Calculated properties

Crystal	Space group	Theory	Lowest polar vibration [cm⁻¹]
CaLaCrVO6	Pc, monoclinic	derived from displacements and Berry phases for the dielectric response (r²SCAN+U)	105
Cu2CoSiO5	C2/m, monoclinic	derived from displacements and Berry phases for the dielectric response (r²SCAN+U)	83